Within LDA, the (010) surface of monoclinic HfO2 (space group P21/c) (10.3 Å film) is found to have a surface energy per unit area of 3.04 J/m^2.

Within PET-OMat-S+D3(BJ) (machine-learned potential), a (11-20) slab of HgZnS2 (space group P3m1, no. 156) (film thickness 7.9 Å) is found to have a surface energy per unit area of 0.39 J/m^2.

Within PBE+D3, a (111) slab of body-centered cubic gold (film thickness 8.4 Å) is found to have an average DOS within approximately ±0.2 eV of the Fermi level of 0.371 states/eV per atom.

Within LAK, RbAgHfTe3 (space group P2_1/m, no. 11) (remark: doubtful: it includes the strain energy of another functional's geometry) is found to have a ΔH_f of -0.81 eV atom⁻¹.

Within PBE, a (010) slab of Pb5S3Se2 (space group Immm, no. 71) (film thickness 9.2 Å) is found to have a surface energy per unit area of 0.21 J/m^2.

The (010) surface of WGeSi (space group Cmcm) (12.1 Å film) was studied in MACE-MPA-0 (machine-learned potential), where its surface energy per unit area equals 1.67 J/m^2.

Within PBEsol, the (11-20) surface of ScAlAs2 (space group R-3m) (5.7 Å film) is found to have an average DOS within approximately ±0.2 eV of the Fermi level of 0.514 states/eV per atom.

Within PBE+D3(BJ), an iodine dopant on a selenium site (site 2 of 2) in Ti2VS4Se2 (space group P3m1, no. 156) (substituted fraction x = 1/8) is found to have an a-axis lattice constant of 3.374 Å, a unit cell dimension c of 17.13 Å, a mean dopant-site bond length (CN = 3) of 2.769 Å and a relative change in volume per atom of 2.737 %.